{"compound": "In2O3 in the amorphous state", "system": "O atom (bonded to 4 In; 2.73 Å from the defect) at an O vacancy holding one H (charge -1; as H on metal; the missing O was bonded to 3 In; nearest metals In at 1.7 Å, In at 1.9 Å, In at 2.2 Å, In at 3.3 Å and In at 3.7 Å)", "method": "HSE06 on r2SCAN geometries", "remark": "such values missed their lab check; a learned potential made the glass; the structure isn't a minimum in HSE06; it may ionize in a larger cell; metals trap two of the electrons, and in HSE06 such forms are almost never as stable as charge +1", "¹⁷O QCC (C_Q) [MHz]": 2.40}
{"compound": "amorphous indium zinc oxide with an atomic In:Zn ratio of 2:1", "system": "O atom (bonded to 2 In and 2 Zn; 3.27 Å from the defect) at interstitial H (charge -1; as H on metal; nearest metals Zn at 1.7 Å, In at 2.0 Å, Zn at 2.5 Å, In at 3.1 Å and In at 3.3 Å)", "method": "HSE06 on r2SCAN geometries", "remark": "such values missed their lab check; a learned potential made the glass; usually not the lowest form at this charge; includes a lasting rearrangement of the glass; the sign means little, as η is near 1", "¹⁷O QCC (C_Q) [MHz]": 1.52}
{"compound": "amorphous gallium zinc oxide with an atomic Ga:Zn ratio of 1:2", "system": "O atom (bonded to 1 Ga and 2 Zn; 2.61 Å from the defect) at interstitial H (charge -1; as a hydroxyl; nearest metals Zn at 2.4 Å, Zn at 2.4 Å, Ga at 2.5 Å, Zn at 2.9 Å and Zn at 3.1 Å)", "method": "LAK on r2SCAN geometries", "remark": "such values missed their lab check; a learned potential made the glass; metals trap two of the electrons, and in HSE06 such forms are almost never as stable as charge +1; includes a lasting rearrangement of the glass", "¹⁷O QCC (C_Q) [MHz]": 4.75}
{"compound": "amorphous gallium zinc oxide with an atomic Ga:Zn ratio of 5:1", "system": "O atom (bonded to 2 Ga and 1 Zn; 3.24 Å from the defect) at interstitial H (charge -1; as H on metal; nearest metals Ga at 1.5 Å, Ga at 2.7 Å, Ga at 2.8 Å, Ga at 3.2 Å and Zn at 3.4 Å)", "method": "r2SCAN", "remark": "such values missed their lab check; a learned potential made the glass; usually not the lowest form at this charge", "¹⁷O QCC (C_Q) [MHz]": 5.01, "quadrupolar asymmetry parameter ηQ": 0.67}